crystal & space group & functional & remark & result \\
\hline
Ca7NbSi4O17F & Pc & DFT-r2SCAN & signs depend on the cell's orientation & piezoelectric constant e11 -0.18 C/m²; piezoelectric constant e12 0.15 C/m²; piezoelectric constant e13 -0.02 C/m²; piezoelectric constant e15 0.67 C/m²; piezoelectric constant e24 0.03 C/m²; piezoelectric constant e26 0.12 C/m² \\
β-SeO2 & Pmc21 & r2SCAN+rVV10 and r2SCAN & signs depend on the cell's orientation & piezoelectric constant e15 0.85 C/m²; piezoelectric constant e24 0.25 C/m²; piezoelectric constant e31 0.53 C/m²; piezoelectric constant e32 0.14 C/m²; piezoelectric constant e33 0.83 C/m² \\
In2MgTe4 & No. 111 & r2SCAN+rVV10 and r2SCAN & signs depend on the cell's orientation & piezoelectric constant e14 0.15 C/m²; piezoelectric constant e36 0.20 C/m² \\
Lu4Ba3O9 & No. 155 & DFT-r2SCAN & signs depend on the cell's orientation & piezoelectric constant e11 0.08 C/m²; piezoelectric constant e14 -0.19 C/m² \\
Y4Al4O11 & Pm & DFT-r2SCAN & signs depend on the cell's orientation & piezoelectric constant e31 -0.14 C/m²; piezoelectric constant e32 -0.05 C/m²; piezoelectric constant e33 0.08 C/m²; piezoelectric constant e35 -0.04 C/m² \\
BiMg2BaSb & No. 156 & r2SCAN+rVV10 and r2SCAN & signs depend on the cell's orientation & piezoelectric constant e15 0.01 C/m²; piezoelectric constant e22 0.00 C/m²; piezoelectric constant e31 -0.01 C/m²; piezoelectric constant e33 0.00 C/m² \\
Y3Au3Bi4 & I-43d & r2SCAN+rVV10 and r2SCAN & signs depend on the cell's orientation & piezoelectric constant e14 -0.78 C/m² \\
Zn4CdTe4S & No. 44 & r2SCAN+rVV10 and r2SCAN & signs depend on the cell's orientation & piezoelectric constant e15 -0.02 C/m²; piezoelectric constant e24 0.03 C/m²; piezoelectric constant e31 0.00 C/m²; piezoelectric constant e32 0.03 C/m²; piezoelectric constant e33 0.03 C/m² \\
Ga3AsTeSe2 & No. 8 & r2SCAN+rVV10 and r2SCAN & signs depend on the cell's orientation & piezoelectric constant e11 0.07 C/m²; piezoelectric constant e12 0.09 C/m²; piezoelectric constant e13 0.00 C/m²; piezoelectric constant e15 0.13 C/m²; piezoelectric constant e24 0.16 C/m²; piezoelectric constant e26 0.11 C/m² \\
Ga2Cu2Te3S & No. 5 & r2SCAN+rVV10 and r2SCAN & signs depend on the cell's orientation & piezoelectric constant e14 -0.08 C/m²; piezoelectric constant e16 0.08 C/m²; piezoelectric constant e21 0.14 C/m²; piezoelectric constant e22 0.05 C/m²; piezoelectric constant e23 0.02 C/m²; piezoelectric constant e25 -0.08 C/m² \\
Ca2LaTaN4 & Pmn21 & DFT-r2SCAN & signs depend on the cell's orientation & piezoelectric constant e15 -0.21 C/m²; piezoelectric constant e24 -0.21 C/m²; piezoelectric constant e31 -0.59 C/m²; piezoelectric constant e32 -0.58 C/m²; piezoelectric constant e33 1.89 C/m² \\
PtSi3P2 & No. 1 & DFT-r2SCAN & signs depend on the cell's orientation & piezoelectric constant e31 -0.05 C/m²; piezoelectric constant e32 -0.03 C/m²; piezoelectric constant e33 0.07 C/m²; piezoelectric constant e34 -0.17 C/m²; piezoelectric constant e35 0.09 C/m²; piezoelectric constant e36 0.03 C/m² \\
MgCu2SiTeSe3 & No. 8 & DFT-r2SCAN & signs depend on the cell's orientation & piezoelectric constant e31 0.08 C/m²; piezoelectric constant e32 -0.15 C/m²; piezoelectric constant e33 0.08 C/m²; piezoelectric constant e35 -0.04 C/m² \\
V2HfMgO6 & No. 1 & r2SCAN+U and HSE06 & signs depend on the cell's orientation & piezoelectric constant e21 0.19 C/m²; piezoelectric constant e22 -0.18 C/m²; piezoelectric constant e23 0.08 C/m²; piezoelectric constant e24 0.37 C/m²; piezoelectric constant e25 -0.11 C/m²; piezoelectric constant e26 0.23 C/m² \\
half-Heusler BiCoZr & - & DFT-r2SCAN & signs depend on the cell's orientation & piezoelectric constant e14 -0.79 C/m² \\
In4Ba5Te4S7 & No. 44 & r2SCAN+rVV10 and r2SCAN & signs depend on the cell's orientation & piezoelectric constant e15 -0.10 C/m²; piezoelectric constant e24 0.19 C/m²; piezoelectric constant e31 -0.22 C/m²; piezoelectric constant e32 0.02 C/m²; piezoelectric constant e33 0.17 C/m² \\
wurtzite BP & P63mc & DFT-r2SCAN & signs depend on the cell's orientation & piezoelectric constant e15 0.10 C/m²; piezoelectric constant e31 0.14 C/m²; piezoelectric constant e33 -0.33 C/m² \\
Ru3Sr6O14 & No. 143 & PBEsol+U & signs depend on the cell's orientation & piezoelectric constant e11 0.00 C/m²; piezoelectric constant e14 -0.06 C/m²; piezoelectric constant e15 0.00 C/m²; piezoelectric constant e22 -0.11 C/m²; piezoelectric constant e31 -0.17 C/m²; piezoelectric constant e33 0.94 C/m² \\
Ho(CH3ON)2(HCO2)3 & No. 5 & DFT-r2SCAN & signs depend on the cell's orientation & piezoelectric constant e14 -0.06 C/m²; piezoelectric constant e16 0.01 C/m²; piezoelectric constant e21 -0.13 C/m²; piezoelectric constant e22 -0.22 C/m²; piezoelectric constant e23 -0.07 C/m²; piezoelectric constant e25 -0.09 C/m² \\
K4Au6S5 & P-62c & r2SCAN+rVV10 and r2SCAN & signs depend on the cell's orientation & piezoelectric constant e11 -0.07 C/m² \\
B3 BeTe & - & DFT-r2SCAN & signs depend on the cell's orientation & piezoelectric constant e14 -0.25 C/m² \\
KZn(CO3)F & P-6c2 & DFT-r2SCAN & signs depend on the cell's orientation & piezoelectric constant e22 -0.10 C/m² \\
RuSbAs & Pmn21 & DFT-r2SCAN & signs depend on the cell's orientation & piezoelectric constant e15 -0.04 C/m²; piezoelectric constant e24 -0.03 C/m²; piezoelectric constant e31 -0.18 C/m²; piezoelectric constant e32 0.15 C/m²; piezoelectric constant e33 -0.13 C/m² \\
8H-SiC & - & DFT-r2SCAN & signs depend on the cell's orientation & piezoelectric constant e15 0.03 C/m²; piezoelectric constant e31 0.01 C/m²; piezoelectric constant e33 0.01 C/m² \\